crystal; space group; functional; remark; ΔH_f [eV per atom]; lab value
ZnTe; F-43m; PBE; -; -0.46; formation enthalpy = -28.5 kcal/mol (298 K)
PbZnTe2; R-3m; PBE; -; -0.26; -
EuNbO₃; Pm3̄m; MACE-MPA-0 (machine-learned potential); -; -2.88; -
Sr-åkermanite (Sr2MgSi2O7); P-421m; PBEsol+D3; doubtful: it includes the strain energy of another functional's geometry; -3.06; formation enthalpy = -921.74 kcal/mol, or -3.3309 eV/atom (298 K)
PPbSeY; P4/mmm; PBE; -; -0.99; -
AgLi₇O₄; R3̄m; PBEsol; -; -1.43; -
CuSb2GaS5; P3m1; rVV10; -; -0.36; -
AlGaInP₃; Imm2; MS2; doubtful: it includes the strain energy of another functional's geometry; -0.45; -
ordered GaSe₀.₈₇₅S₀.₁₂₅; P3m1; SevenNet-0+D3(BJ) (machine-learned potential); -; -0.59; -
NiO₃Zn₂; P3̄m1; r²SCAN; -; -1.40; -
AuCs₂I₆Sb; P4/mmm; PBEsol; -; -0.92; -
SnGeSi2N4; I-4; MACE-MPA-0 (machine-learned potential); doubtful: it relaxed to a cell whose proportions differ from the given one's by over 8%; -0.33; -
Ca₂GaSb; Amm2; PBE+D3(BJ); doubtful: it includes the strain energy of another functional's geometry; -0.74; -
NiZnZr₆; Pm3̄; PET-OMat-S (machine-learned potential); -; -0.09; -
Ge₂PbS₅Si; Cm; PBE; -; -0.26; -
Ag₃Ga₃TaY; P4̄m2; r²SCAN; -; -0.09; -
HfSi₅Ta₂Ti₂; R3m; PET-OMAD-S (machine-learned potential); -; -0.38; -
Mg2PCl; P-6m2; r²SCAN; -; -1.12; -
GaGe₂InTe₅; P3m1; rev-vdW-DF2; -; -0.15; -
Ba₂O₆SnTi; Pmm2; r²SCAN; doubtful: it includes the strain energy of another functional's geometry; -2.94; -
HfO₈SiZn₄; I4̄; LDA; -; -2.39; -
ordered W₀.₅Mo₀.₅N; P3m1; PET-MAD-S 1.6 (machine-learned potential); -; -0.43; -
AuBr₂F₂Sb; P4mm; PBE+D3; doubtful: it includes the strain energy of another functional's geometry; -1.11; -
HfPtSi; F4̄3m; optB88-vdW; -; -0.98; -
F₄In₂Zn; I4/mmm; PBEsol; -; -1.85; -
ScAlSiO; R-3m; LAK; doubtful: it includes the strain energy of another functional's geometry; -1.54; -
CdSn2O3; P21/m; PBEsol; -; -1.16; -
WRuIrPt; Pmm2; r²SCAN; -; -0.19; -
MgPb₂S₆Sn₃; P4/mmm; PET-MAD-S 1.6 (machine-learned potential); -; -0.69; -
BN₂Sc; P3m1; MACE-MPA-0 (machine-learned potential); -; -0.80; -
TiMoS2Se2; P3m1; LDA; -; -1.04; -
ordered In₀.₅Ga₀.₅As; Cm; MACE-MPA-0 (machine-learned potential); -; -0.28; -